Calculated properties

P_Si near the Si4O5N2/Si(001) interface, 1.0 Å into the Si from interface 1 / HISS (remark: one site in one model; a metastable level in HSE06; the same calculation in HSE06 missed its lab check) / 0/-1 trap level above the silicon valence band edge 1.40 eV